| Crystal | Symmetry | Case | Theory | Remark | Result |
|---|---|---|---|---|---|
| CaMgGe (calcium magnesium germanide) | P4/nmm, No. 129 | - | BEEF-vdW | doubtful: the gap is so narrow that the bands may be crossed or inverted | theoretical min. direct gap 0.177 eV |
| HfZrTiS6 (hafnium zirconium titanium sulfide) | Cm, No. 8 | 2D sheet, 2 monolayers | r²SCAN+D3(BJ) | - | theoretical min. direct gap 0.887 eV |
| PbBrI | Pnma, No. 62 | - | DFT-HSE06 | - | theoretical min. direct gap 3.540 eV |
| Al2InP2As | Cm, No. 8 | (010) surface plane, t_film = 6.0 Å | HSEsol | - | theoretical min. direct gap 1.357 eV |
| HfS2 (hafnium sulfide) | Fd-3m, No. 227 | (001) surface plane, t_film = 12.8 Å | DFT-HSE06 | - | theoretical min. direct gap 1.529 eV |
| MgHg4Te5 (magnesium mercury telluride) | R3m, No. 160 | (010) surface plane, t_film = 6.9 Å | DFT-HSE06 | doubtful: the cell's symmetry or starting geometry may have kept it from a lower structure | theoretical min. direct gap 1.628 eV |
| Al2PAs | Pca21, No. 29 | (100) surface plane, t_film = 10.2 Å | DFT-r2SCAN | - | theoretical min. direct gap 1.884 eV |
| RbLi2BiCl6 (rubidium lithium bismuth chloride) | R-3, No. 148 | - | HISS | - | theoretical min. direct gap 5.175 eV; hole effective mass (harmonic mean over directions) 4.303 m_e |
| SrZn2F6 | P-31m | (11-20) surface, 10.6 Å film | BEEF-vdW | - | theoretical min. direct gap 4.508 eV |
| Sr3CoC3N3 | P63/m | (0001) surface, 8.0 Å film | N12-SX | - | theoretical min. direct gap 1.013 eV |
| TaSe2H | R3m | sheet, 3 layers | HSE06+D3 | - | theoretical min. direct gap 2.840 eV |
| CaAg2SnS4 (calcium silver tin sulfide) | I-42m, No. 121 | (100) surface plane, t_film = 15.3 Å | DFT-r2SCAN | - | theoretical min. direct gap 1.729 eV |
| MgCdSSe | Pmn21 | (100) surface, 6.2 Å film | DFT (LDA) | - | theoretical min. direct gap 2.243 eV |
| SrCuP (strontium copper phosphide) | P-6m2, No. 187 | (11-20) surface plane, t_film = 6.1 Å | r²SCAN+SOC | - | theoretical min. direct gap 0.506 eV |
| AlB2As3 | I-4m2, No. 119 | - | DFT-PBEsol | - | theoretical min. direct gap 0.554 eV |
| Zn3Cd2S4Se | Imm2, No. 44 | (100) surface plane, t_film = 7.9 Å | DFT (LDA) | - | theoretical min. direct gap 1.948 eV |